DFT-LDA gives the (100) surface of Si3C2Ge in Imm2 (9.4 Å film) a VBM depth below vacuum of 5.4 eV.